Calculated properties

According to r²SCAN, Ca2Rh3Sn5 (Cmc2_1) has a computed Eg^SOC of 0.00 eV. At the r²SCAN level, Pt2B (P2_1/c) shows an unscreened plasma energy of the conduction electrons of 5.85 eV, a smallest principal Drude plasma energy ħω_p of 5.52 eV, a plasmonic FOM (−Re ε/Im ε) at 633 nm of 0.31, a solar energy absorption of an opaque layer of 38 %, a luminous transmittance of a 10 nm thick film of 28 % and a spectral width of the indefinite-permittivity range of 0.00 eV. At the r2SCAN shifted to the HSE06 gap level, Ge(PO4)(OH) (P2_1/c) shows a refractive index at 589 nm at 12° to the c axis of 1.69, a n(589 nm) at 18° from the a axis of 1.70 and a nb(589 nm) of 1.72. According to r²SCAN, CaAg6Ga4 (P-6m2) has a cell volume per atom of 19 Å^3/atom. According to r2SCAN+rVV10, RbPbAs (P6_3mc) has an electron effective mass for density of states calculations of 0.32 m0, an effective density of states in the conduction band at 300 K of 4.6e+18 per cm³, a spacing of the two lowest CBs of 0.23 eV, a hole effective mass of 0.45 m0, a hole DOS effective mass of 1.5 m0 and an effective density of states for holes at T = 300 K of 4.5e+19 per cm³. According to r2SCAN+rVV10, Ac6MnGe2S14 (P3) has a DOS-weighted average of E − E_VBM over occupied Ge 4s states of -10.37 eV, a 4p-projected electron count per Ge site in the occupied bands of 2.2, a 3p-projected electron count per S site in the occupied bands of 4.6 and a DOS-weighted average of E − E_VBM over occupied S 3p states of -2.44 eV. According to r2SCAN+rVV10, Y6RhAs2 (P-62m) has a saturation magnetization of 0.19 T and a spin polarization at EF of 35 %. At the r2SCAN+rVV10 shifted to the HSE06 gap level, C14H18Cl2N6O6 (P-1) shows a zero-frequency electronic refractive index of 1.71, a high-frequency dielectric constant ε∞ of 2.93, an optical constant n at 589 nm of 1.75, a Δn(λ → ∞) of 0.340, a refractive-index anisotropy at 589 nm of 0.372 and an Abbe's number of 28. According to r²SCAN, BaLaGe2 (Cmcm) has a single-crystal elastic constant C11 of 90.7 GPa, a single-crystal elastic constant C12 of 24.7 GPa, a single-crystal elastic constant C13 of 35.1 GPa, a single-crystal elastic constant C22 of 66.1 GPa, a single-crystal elastic constant C23 of 12.2 GPa and a single-crystal elastic constant C33 of 97.5 GPa. According to r2SCAN+U, Ba2UVO6 (R-3m) has a m(U) of 0.93 μ_B and a m(V) of 1.51 μ_B. According to r2SCAN+rVV10, YSBr (Pmmn) has a mean Bader atomic volume of yttrium of 14.6 Å3, a mean Bader atomic volume of sulfur of 32.4 Å3 and a mean Bader atomic volume of bromine of 39.9 Å3. According to HSE06, SiTeI (C2/m) has a computed direct band gap of 1.80 eV, a computed Eg^SOC of 1.74 eV and a computed Eg^dir (with SOC) of 1.74 eV. At the r²SCAN level, YbPtGe (Pnma) shows an ε′(633 nm) of 0.07 and an imaginary part of the relative permittivity at 633 nm of 12. According to r2SCAN shifted to the HSE06 gap, CaCe2S2F4 (I4/mmm) has a computed blueshift of the absorption onset from the bandgap of 0.00 eV, a direct absorption edge (α = 10 μm⁻¹) of 4.67 eV, a coefficient of direct absorption for 589 nm light of 0.00 per μm and a maximum theoretical PV efficiency for a 0.5-micrometer-thick absorber (direct absorption only) of 17.9 %. According to r²SCAN, Hf3Zr2In (Cmmm) has a single-crystal elastic constant C44 of 60.3 GPa, a single-crystal elastic constant C55 of 83.0 GPa and a single-crystal elastic constant C66 of 56.7 GPa. According to r2SCAN+U+rVV10, Na2PbMnBr8 (P2/m) has a saturation magnetization of 0.11 T and a spin polarization at EF of 11 %. At the r²SCAN level, Ba5La3Ga4O16 (P1) shows a density of states at the Fermi energy of 0.43 per eV per atom. At the r²SCAN level, FePt4Cu3 (P4/mmm) shows an average Fe Bader charge of 0.98 e, an average Pt Bader charge of -0.52 e and an average Cu Bader charge of 0.37 e. At the r²SCAN level, TiNiPd (C2/m) shows a shortest Ti–Ni bond length of 2.43 Å and a shortest Ti–Pd bond length of 2.63 Å. At the r²SCAN level, Ta3Al5 (Cmmm) shows a G of 79.6 GPa, a modulus of elasticity of 203 GPa, a Poisson's ratio of 0.28, a calculated density of 8.70 g/cm3, a B of 152 GPa and a universal anisotropic index of 1.6. According to r²SCAN, Ba2Pd4ZnSn3 (P-4m2) has a ρλ along the worst axis of 32.0 ×10⁻¹⁶ Ω m². At the r2SCAN+rVV10 level, RbK2Ag3P2 (R-3m) shows an ab-plane hole mass of 0.56 m0 and a c-axis hole mass mh,c of 1.5 m0. According to r2SCAN+rVV10, BaPdSb3 (Cmcm) has a C_abs/V of a small sphere in water (400–700 nm) of 17 μm²/μm³ and a C_abs/V of a small sphere in water (700–1350 nm) of 4.4 μm²/μm³. At the r²SCAN level, Y2RuPdC (P4/mmm) shows an absorptive part of the interband relative permittivity at 0.5 eV of 47, an absorptive part of the interband relative permittivity at 0.75 eV of 28, an absorptive part of the interband relative permittivity at 1 eV of 15, an absorptive part of the interband relative permittivity at 1.25 eV of 19, an absorptive part of the interband relative permittivity at 1.5 eV of 12 and an absorptive part of the interband relative permittivity at 2 eV of 9.7. According to r²SCAN, La2PdAu3Ga4 (P-4m2) has a ħω_p of 4.15 eV, a Fermi-surface rms average of vF of 5.20 ×10⁵ m/s, a λ × ρ0 of 15.6 ×10⁻¹⁶ Ω m², a lowest free-carrier plasma energy of 2.02 eV, a highest plasma frequency ωp in any direction of 4.88 eV and a resistivity–mean free path product along the best axis of 11.4 ×10⁻¹⁶ Ω m². At the r²SCAN level, NiRhIr2 (C2/m) shows a ρλ along the worst axis of 8.29 ×10⁻¹⁶ Ω m² and a degree of spin polarization of the current of -7 %. At the r2SCAN+rVV10 level, C6H8Cl2CuN2 (C2/m) shows a formation energy relative to the convex hull of 241 meV/atom, an atomisation energy per atom of 4.48 eV/atom and a calculated density of 2.07 g/cm3. According to r²SCAN, ZrCu7Al5 (Imm2) has a C_abs/V of a small sphere in water (400–700 nm) of 15 μm²/μm³ and a C_abs/V of a small sphere in water (700–1350 nm) of 4.7 μm²/μm³. At the r2SCAN+rVV10 level, GaPTeSe3 (P1) shows an average Ga Bader charge of 0.94 e, an average P Bader charge of 0.32 e, an average Te Bader charge of -0.04 e and an average Se Bader charge of -0.41 e. According to r²SCAN, Pd2Cu3Zn3 (Pmmm) has an unscreened plasma energy of the conduction electrons of 6.75 eV, a smallest principal Drude plasma energy ħω_p of 5.64 eV, a plasmonic FOM (−Re ε/Im ε) at 633 nm of 0.94, a solar energy absorption of an opaque layer of 27 %, a luminous transmittance of a 10 nm thick film of 36 % and a spectral width of the indefinite-permittivity range of 0.00 eV. At the r2SCAN+rVV10 shifted to the HSE06 gap level, Bi3SbTe6 (R-3m) shows a computed blueshift of the absorption onset from the bandgap of 0.24 eV, a direct absorption edge (α = 10 μm⁻¹) of 1.24 eV, a coefficient of direct absorption for 589 nm light of 88 per μm and a maximum theoretical PV efficiency for a 0.5-micrometer-thick absorber (direct absorption only) of 20.5 %. According to r2SCAN+rVV10, RbBaVS4 (P2_1/m) has an average Rb Bader charge of 0.84 e, an average Ba Bader charge of 1.49 e, an average V Bader charge of 1.60 e and an average S Bader charge of -0.98 e.